First-principles data

With r2SCAN+SOC, we obtain for Mo5TiN6 [P-3m1] a DOS near EF (about ±0.4 eV) of 0.612 states/eV per atom.